Calculated properties

Task: estimate the ωB97M-V/SMD//B3LYP-D4 result for hydrolysis of the Si–N bond in the silicon nitride cluster model Si(NH$_2$)$_3$-NH$_2$ by water in aqueous solution (6 further explicit waters, in pure water, associative path) (remark: this method missed its lab check).
Answer: relative Gibbs energy of the pre-reactive complex (25 °C, separated reactants as zero) 11.5 kJ mol⁻¹, Gibbs energy of activation Δ‡G for TS1 measured from the isolated reactants (formation of the Si-O bond, 25 °C) 71.0 kJ mol⁻¹, ΔG of the first intermediate (adduct) vs. separated reactants at 25 °C -5.8 kJ mol⁻¹, Gibbs free energy of the second intermediate (adduct) relative to the separated reactants at 25 °C -9.7 kJ mol⁻¹, Gibbs energy of the Si–N cleavage transition state (TS2) at 25 °C measured from the reactants at infinite separation -6.2 kJ mol⁻¹ and ΔG(separated reactants → product complex) at 25 °C -72.3 kJ mol⁻¹

Q: What does r2SCAN+rVV10 give for the reaction Si-N + HCl → Si-Cl + H-N of one molecule with one Si-N bond in amorphous phase of Hf$_2$Si$_2$O$_5$N$_2$ (at one 1.72 Å bond picked as typical, with the attacked Si bonded to 2 O and 2 N, and the leaving N to 3 Si at angles of 109° and 128° to the bond, at the transition state) (remark: a learned potential made the glass; other bonds change too; the attacked bond doesn't fully break)?
A: The net atomic charge on the attacked Si (Bader) is 3.15 e, the Bader charge of the leaving nitrogen is -2.19 e, the Bader charge on the Cl atom of the molecule is -0.52 e and the QTAIM charge of the transferred H atom is 0.38 e.

Q: What does r2SCAN+rVV10 give for a neutral Sb atom on N's site in H-terminated GaN(0001) (H on three top atoms in four, 1.05 nm² cell) (remark: includes a rearrangement of the surface)?
A: The mean Sb–host bond length d$_{avg}$ at a site in the second atomic layer is 2.58 Å and the mean length of the Sb atom's bonds to the host in the fourth atomic layer is 2.48 Å.

Task: estimate the DFT-r2SCAN result for an O atom (bonded to 1 In, 1 Ga and 2 Zn; 2.88 Å from the defect) at an O vacancy holding one H (charge -1; as H on metal; the missing O was bonded to 1 In, 1 Ga and 1 Zn; nearest metals Zn at 2.2 Å, Ga at 2.2 Å, In at 2.5 Å, Ga at 2.8 Å and Zn at 3.1 Å) in amorphous In-Ga-Zn-O (In:Ga:Zn = 1:4:1) (remark: not checked against measurements; a learned potential made the glass; it may ionize in a larger cell; metals trap two of the electrons, and in HSE06 such forms are almost never as stable as charge +1; without the cell's charged background, about 0.2 eV higher per unit of positive charge; with the core hole its sign may differ).
Answer: initial-state O 1s core-level shift (CLS) from the mean O binding energy in the defect-free film -0.02 eV and initial-state O 1s core-level binding energy shift relative to the same atom in the defect-free structure 0.00 eV

Q: What does PBE0-D3(BJ)//ωB97X-D3(BJ) give for the gas-phase dissociative electron attachment e⁻ + PdCpH → PdH⁻ + Cp (remark: not checked against measurements)?
A: The thermochemical threshold at 0 K is 0.82 eV.

Task: estimate the DFT-HSE06 result for a •N≡Ga2Al dangling bond with an added F, near the interface of Si$_3$N$_4$ on polar-face Al$_{0.25}$Ga$_{0.75}$N (1.1 Å into the Al0.25Ga0.75N from interface 2, the N face, (000-1), of Al0.25Ga0.75N against Si3N4) (remark: one site in one model; the passivant doesn't stay bonded at the defect; the defect moves or rebonds away from this site; its depth differs with its charge).
Answer: M$_{tot}$ (spin) for charge state -2 0.00 Bohr magnetons, shortest bond length of the F atom, to Al, charge state -2 1.858 Å and intrinsic atomic orbital charge, F atom, q = -2 -0.53 e

Task: estimate the r2SCAN on r2SCAN+rVV10 geometries result for Sn-doped 2H-MoTe$_2$ (P63/mmc) with 4.17% of Mo sites substituted (5.4×10²⁰ cm⁻³) (bulk layered crystal, periodic array of neutral dopants, at the undoped r2SCAN+rVV10 lattice, no spin-orbit coupling) (remark: not checked against measurements).
Answer: Sn-projected weight of the conduction-band edge 0.9 % and difference in conduction band edge energy between spin channels (minority minus majority) 0.078 eV

Task: estimate the DFT-r2SCAN result for an O atom (bonded to 2 In, 1 Ga and 1 Zn; 3.35 Å from the defect) at interstitial H (charge +1; as a hydroxyl; nearest metals Ga at 2.7 Å, Ga at 2.7 Å, In at 2.8 Å, In at 2.8 Å and In at 3.0 Å) in amorphous In-Ga-Zn oxide (In:Ga:Zn = 4:1:1) (remark: not checked against measurements; a learned potential made the glass; without the cell's charged background, about 0.2 eV higher per unit of positive charge; with the core hole its sign may differ).
Answer: initial-state O 1s core-level shift (CLS) from the mean O binding energy in the defect-free film 0.52 eV and initial-state O 1s core-level binding energy shift relative to the same atom in the defect-free structure 0.44 eV

Q: What does rev-vdW-DF2 give for Sc in place of one Al atom 5.3 Å below the Al-terminated Al3Ta(110) surface (remark: this method missed its lab check on pure metals)?
A: The ΔE$_{sub}$ (Sc from Sc(s), Al to Al(s)) is 0.98 eV.

Task: estimate the HISS result for interstitial H near the interface of Si3N4 on GaN(1-100) (2.2 Å into the GaN from interface 2, bonded to 1 N at charge +1, bonded to 3 Ga at charge -1) (remark: one site in one model; shallow levels aren't counted; its rebonding leaves an atom further out short of a bond).
Answer: thermodynamically stable charge state for E$_F$ at the GaN valence band maximum 1 e and stable charge q at the GaN conduction-band edge Fermi level position -1 e

Task: estimate the CCSD(T)//ωB97X-D3(BJ) result for the gas-phase dissociative ionization e⁻ + Si(SiMe3)F3 → Si(SiMe3)F2⁺ + F + 2 e⁻ (remark: not checked against measurements).
Answer: thermochemical threshold at 0 K 13.67 eV

Q: What does ωB97M-V/C-PCM//B3LYP-D4 give for the reaction of the F⁻ anion with Si(OSiH$_3$)F$_2$–OSiH$_3$ (model compound for SiO$_2$) that cleaves the Si–O linkage in water (no further explicit waters, etchant at 1 mol/L, associative path) (remark: this method missed its lab check; rough, as its top isn't a saddle; with so few waters the barrier may be far off)?
A: The largest free energy barrier at 25 °C measured from the reactants or any preceding minimum is 138.9 kJ mol⁻¹ and the base-10 logarithm of the per-bond Eyring rate in s⁻¹ at 25 °C and an etchant concentration of 1 mol L⁻¹ is -11.5.

Q: What does r2SCAN+rVV10 give for (111)-oriented polar orthorhombic Hf$_{0.5}$Zr$_{0.5}$O$_2$ (space group Pca2_1) between short-circuited (0001)-oriented ruthenium electrodes (6 cation planes thick, ordered alloy, hcp Ru strained to fit the film, abrupt single-domain model, polarization counted from cubic fluorite, with Ta in place of the metal of the electrode's first plane at its top interface, polarized away from the top interface, at the interface that the polarization points away from) (remark: not checked against measurements; an electrode reconstructed)?
A: The vertical distance between the outermost film cations and the electrode's surface plane is 3.04 Å, the rumpling of the electrode's first atomic plane is 0.97 Å, the net Bader charge on the half of the electrode adjacent to the interface is 2.96 e/nm², the mean Bader charge on the outermost oxygen atoms of the film is -1.33 e and the maximum protrusion of film oxygen beyond the film's outermost cations is 1.08 Å.

Task: estimate the DFT-r2SCAN result for the C-H interstitial pair in Rh (No. 225) (108-site supercell, 3.98 Å apart, sharing 1 host neighbour, C beside 6 Rh, H beside 6 Rh).
Answer: excess relaxation volume of the pair over the two separated defects combined 0.1 Å^3, largest displacement among the host lattice atoms 0.11 Å, C Bader charge -0.56 e, d$_{min}$(C-Rh) 1.98 Å, H Bader charge -0.09 e and d$_{min}$(H-Rh) 1.83 Å

Task: estimate the DFT-r2SCAN result for a Ti substitutional on Ru in Al$_3$Ru$_2$ (No. 139) (remark: not checked against measurements).
Answer: Ti impurity formation energy, referenced to bulk Ti and bulk Ru 0.99 eV

Task: estimate the HSE06 ΔSCF on r2SCAN+rVV10 geometries result for an O atom (in C4H12NO3Si; bonded to O and C; accepting an H bond from O) of the adsorbed product of the step O-SiH2(NEt2)* + O3 → O-SiH2(NEtCHMe-OOOH)* (earlier: SiH2(NEt2)2 binds at O-H and loses NEt2 as HNEt2) on hydroxylated α-cristobalite SiO$_2$(101) (single silanols, 4.9 OH/nm²) (coverage 0.61 per nm²) (remark: not checked against measurements; the product may have lower forms; less sure, as electrons probably drifted into a level that the hole pulls down).
Answer: O 1s core-electron binding energy shift (ΔCEBE) relative to O bound to O in an isolated O$_3$ molecule -2.53 eV

Task: estimate the DD-r2SCAN + one-dimensional multiphonon theory with HSE06 coupling result for a vacancy of Se in zinc-blende ZnSe (F-43m) (net spin 0 μB at charge +2 and 1 μB at charge +1) (remark: one charge is never the lowest (negative U); one vibration describes it poorly; from an extrapolated curve; near or past the s-wave limit, so it only shows fast capture; such values missed their lab check badly, and real capture can be far faster).
Answer: direct multiphonon electron capture cross-section at room temperature, charge state +2 7e-12 cm²

Q: What does PBEsol ΔSCF on r2SCAN+rVV10 geometries give for an N atom (bonded to N and C, and to Ge of the surface) of intact adsorbed benzotriazole on p(2×2) asymmetric-dimer reconstruction of clean Ge(100) (coverage 0.78 per nm²) (remark: not checked against measurements; less sure, as electrons probably drifted into a level that the hole pulls down)?
A: The core-level N 1s binding-energy shift (relative to N bonded to N and C in gaseous benzotriazole) is 0.45 eV.

Task: estimate the r2SCAN+rVV10 result for the etch step *NH2 + *NH → *N + NH3(g) (NH3 forming from NH2 and a neighbouring NH; once the site has reacted with 3 HCl) on bare cubic TaN(100), distorted (1.54 nm² cell) (remark: its electronic state is in doubt; other bonds change too; the ideal slab's distortion is peculiar to this cell; the initial surface may have a lower form; the reference surface relaxed to a lower form; the saddle covers only a later part of the step).
Answer: ZPE(TS) − ZPE(IS) -0.15 eV

Q: What does HISS give for V_O with 2 added H near the a-ZrO$_2$/a-Al$_2$O$_3$ interface (0.1 Å into the amorphous Al2O3 from interface 1) (remark: one site in one model; the same calculation in HSE06 missed its lab check)?
A: The +2/0 CTL referenced to the VBM of amorphous ZrO$_2$ is 4.26 eV.

Task: estimate the RPBE on rescaled r2SCAN geometries result for an interstitial C atom in B$_2$Ti (No. 191) (most stable site, C taken from CH4 with release of H2) (remark: not checked against measurements).
Answer: solution energy without ZPE correction 7.35 eV and energy of dissolution (r2SCAN ZPVE included) 6.86 eV

Task: estimate the rev-vdW-DF2 result for CH adsorbed on the mixed aluminum/cobalt-terminated (110) face of CoAl already covered with 7.7 Al(CH$_3$) species per square nanometer (0.91 nm² cell).
Answer: ΔΦ$_{ads}$ -0.08 eV and wavenumber of the stiffest harmonic adsorbate mode 2986 1/cm

Task: estimate the DFT-HSE06 result for a pair made of C on the Si site and a P substitutional on Si in 4H-CSi (No. 186) (4H polytype, charge 0, spin 1/2, on the quasi-cubic site of Si and the quasi-cubic site of Si, about C1 symmetry, nucleus: C with 1 P at 1.71 Å and 2 Si at 1.82 to 1.83 Å, 2.64 Å from the atom with the most spin) (remark: this charge is never the stable one).
Answer: A$_{iso}$(¹³C) 42.1 MHz, anisotropic ¹³C HFC A$_{aniso}$ (A∥ = A$_{iso}$ + 2A_aniso) 3.48 MHz, net spin within the atom's Voronoi cell 0.040 electrons, net s-electron spin within the atom's projector augmented-wave sphere 0.006 electrons and spin-up minus spin-down p occupation in the atom's PAW sphere 0.017 electrons

Task: estimate the DFT-HSE06 result for a pair made of Mg at a substitutional site and a lattice vacancy in C (No. 227) (charge +1, spin 3/2, about C2h symmetry, nucleus: Mg with 6 C at 2.09 to 2.10 Å, part of the defect, 2.1 Å from the atom with the most spin) (remark: a state with opposed spins is lower; the ground state is unsure; the isotropic part lacks core polarization).
Answer: A$_{iso}$(²⁵Mg) 9.90 MHz and axial component b of the ²⁵Mg hyperfine tensor (A$_∥$ = A$_{iso}$ + 2b) 1.83 MHz

Task: estimate the r2SCAN+rVV10 result for a C atom (in C2H6Al; bonded to 3 H and Al, and to Ir of the surface) of the adsorbed product of the step AlHMe2 → AlMe2* + H* on bare Ir(111) slab (coverage 0.98 per nm²) (remark: the product may have lower forms).
Answer: smallest bonded C–H distance 1.09 Å, longest C-H bond distance 1.10 Å, bond length d(C-Al) 2.32 Å, bond length between adsorbate C and surface Ir 2.16 Å and height along the surface normal, measured from the adsorbate-free slab's topmost heavy atom 2.3 Å

Q: What does DFT-r2SCAN give for an O atom (bonded to 2 Ga and 2 Zn; 3.65 Å from the defect) at an O vacancy with one H 3.0 Å away (charge -1; as H on metal; the missing O was bonded to 1 In and 2 Zn; the metals nearest to the vacant site are In at 1.5 Å, Zn at 1.7 Å, Zn at 2.6 Å, Ga at 3.1 Å and Zn at 3.1 Å) in amorphous In-Ga-Zn oxide (In:Ga:Zn = 1:1:4) (remark: not checked against measurements; a learned potential made the glass; metals trap two of the electrons, and in HSE06 such forms are almost never as stable as charge +1; without the cell's charged background, about 0.2 eV higher per unit of positive charge; with the core hole its sign may differ)?
A: The initial-state O 1s core-level shift (CLS) from the mean O binding energy in the defect-free film is 0.59 eV and the initial-state O 1s core-level binding energy shift relative to the same atom in the defect-free structure is -0.11 eV.

Q: What does r2SCAN ΔSCF give for an O atom (neighbours Ga at 1.87 Å (which has 4 O), Ga at 1.88 Å (4 O), Ga at 1.92 Å (4 O); 2.56 Å from the defect) at an O vacancy holding one H (charge +1; as H on metal; the missing O was bonded to 3 Ga; nearest metals Ga at 1.9 Å, Ga at 2.2 Å, Ga at 2.6 Å, Ga at 2.7 Å and Ga at 2.9 Å) in Ga$_2$O$_3$ (amorphous) (remark: not checked against measurements; a learned potential made the glass; without the cell's charged background, about 0.2 eV higher per unit of positive charge)?
A: The O 1s core-level binding energy shift relative to the O average in the defect-free film is 0.89 eV.

Task: estimate the r2SCAN on r2SCAN+rVV10 geometries result for the adsorbed product of the step TiCl4 → TiCl3* + Cl* on TiN(100) (clean surface) (coverage 0.86 per nm²) (remark: not fully relaxed in its magnetic state; the product may have lower forms).
Answer: work function after adsorption 4.10 eV

Q: What does optB86b-vdW give for a bilayer of WSiGeN4 (N-Si-N-W-N-Ge-N from the bottom) in AbBcBbA CbBaBbC stacking (sites lettered from the bottom, anions in capitals) (remark: not checked against measurements)?
A: The energy relative to the AbBcBbA BaAcAaB stacking is 40.32 meV per unit cell, the interlayer separation measured between the facing planes of atoms is 3.048 Å, the out-of-plane potential difference (top minus bottom, in vacuum) is -978.6 mV, the rigid-layer shear mode frequency is 8.3 1/cm and the wavenumber of the rigid-layer breathing mode is 24.1 1/cm.

Task: estimate the DFT-r2SCAN result for a pair made of an Ag substitutional on Cd and a P substitutional on Te in CdTe (charge +2, Cs symmetry, local vibrational mode: the 3rd highest of 4) (remark: the structure may be metastable in r2SCAN).
Answer: wave number within the harmonic approximation 252 1/cm and harmonic frequency calculated in the 64-atom host supercell with one k-point 251 1/cm

Task: estimate the r2SCAN-D4//ωB97X-D3(BJ) result for the gas-phase oxidative addition NbHCp2 + NH3 → NbH2(NH2)Cp2 (remark: the same calculation in ωB97M-V missed its lab check on activation energies).
Answer: enthalpy of activation at 298 K (singlet pathway, from separated reactants) 35.1 kJ mol⁻¹

Task: estimate the harmonic transition-state theory on rev-vdW-DF2 result for CH$_3$CH$_2$I* → CH$_3$CHI* + H* on Ru(0001) precovered with 9.8 O/nm² (1.02 nm² cell) (remark: this method missed its lab check on clean surfaces' barriers; the layer rearranges into a higher form than its reference, and a lower one may exist; any barrier to entering the layer is left out).
Answer: log10 of the reactive sticking coefficient at 300 °C, neglecting site blocking by the layer -4.8